Task: estimate the HISS result for cesium hexafluoroosmate(V) (R-3m, #166).
Answer: shear modulus (Hill average) 5.51 GPa, Young's modulus (Hill average) 14.31 GPa, elastic constant C11 23.47 GPa, elastic constant C12 9.38 GPa, elastic constant C13 5.43 GPa and elastic constant C33 20.16 GPa

Q: What does BLYP give for LaPbSbO₆ (P312, #149) (P = 15 GPa)?
A: The calculated band gap is 2.2 eV.